Computed values

DFT (LDA) run on wurtzite ZnO doped with 16.7% Be on the cation sites, zero stress, single Zn40Be8O48 SQS, monodomain state (remark: not checked against measurements) finished: e33 = 1.21 C/m2, e31 = -0.64 C/m2, e15 = -0.49 C/m2, substrate-clamped piezoelectric coefficient (e31,f) = -1.21 C/m2